Within vdW-DF-cx, Sn substituting for Zn (6-fold site) in Zr3Zn3N in Fd-3m (1 in 12) is found to have a density of states N(E) averaged over approximately EF ± 0.4 eV of 0.629 states/eV per atom. Within DFT (PBEsol), CaAuBi in R-3m, No. 166 is found to have a density of states N(E) averaged over approximately EF ± 0.4 eV of 0.208 states/eV per atom. Within vdW-DF-cx, LaIr2Zn2B in P4/mmm, No. 123 is found to have a density of states N(E) averaged over approximately EF ± 0.4 eV of 0.307 states/eV per atom. The point defect Hg(In) (site 3 of 3) in Au4In5Sn3 in I-42m, No. 121 (20% Hg doping) was studied in WC, where its density of states N(E) averaged over approximately EF ± 0.4 eV equals 0.332 states/eV per atom. The point defect Al(Sn) in In6Sn in R-3, No. 148 (1 of 5 replaced) was studied in HSE06 hybrid DFT (remark: doubtful), where its density of states N(E) averaged over approximately EF ± 0.4 eV equals 0.469 states/eV per atom. The point defect O(C) in TiTaCN in R3m, No. 160 (1 of 7 replaced) was studied in r²SCAN-L, where its density of states N(E) averaged over approximately EF ± 0.4 eV equals 0.383 states/eV per atom. Within DFT (PBEsol), B1 indium mononitride is found to have a density of states N(E) averaged over approximately EF ± 0.4 eV of 0.093 states/eV per atom. Within TM, Hg substituting for Al (site 3 of 3) in Co2NiAl5 in R-3m (5% Hg) is found to have a density of states N(E) averaged over approximately EF ± 0.4 eV of 0.796 states/eV per atom, a spin polarisation in the vicinity of the Fermi level of -51.72 %, a total spin moment per cell of 14.51 μB and a largest on-site spin moment of 1.499 μB. The point defect Zn(Ga) in TiPt2Ga in Pmmn, No. 59 (1 of 8 replaced) was studied in r²SCAN+D3(BJ)+SOC, where its density of states N(E) averaged over approximately EF ± 0.4 eV equals 0.521 states/eV per atom. Nb5Ge2Sb in Fmmm, No. 69 was studied in r2SCAN meta-GGA, where its density of states N(E) averaged over approximately EF ± 0.4 eV equals 0.535 states/eV per atom. Hf2Zr2MoC5 in R3m, No. 160 was studied in r2SCAN meta-GGA, where its density of states N(E) averaged over approximately EF ± 0.4 eV equals 0.214 states/eV per atom. Within OFR2, a neutral W vacancy (site 2 of 2) in TiW2NbO8 in Pmmm (36-atom cell) is found to have a density of states N(E) averaged over approximately EF ± 0.4 eV of 0.431 states/eV per atom. The point defect Cd(Pd) (site 2 of 3) in Ba2Pd4SbBi3 in C222, No. 21 (1 of 12 replaced) was studied in r2SCAN meta-GGA, where its density of states N(E) averaged over approximately EF ± 0.4 eV equals 0.447 states/eV per atom. The point defect Pd(Cu) in Ag2CuAl2 in R3m, No. 160 (1 of 7 replaced) was studied in HSE06 hybrid DFT, where its density of states N(E) averaged over approximately EF ± 0.4 eV equals 0.258 states/eV per atom. Within r²SCAN+rVV10, the point defect V(Y) (q = 0) in Y3NiIn5 in P31m, No. 157 (simulation box of 27 atoms) is found to have a density of states N(E) averaged over approximately EF ± 0.4 eV of 0.422 states/eV per atom. Within WC, the point defect Sc(Ta) in Ta2W3Mo2 in C2/m, No. 12 (12.5% Sc doping) is found to have a density of states N(E) averaged over approximately EF ± 0.4 eV of 0.512 states/eV per atom.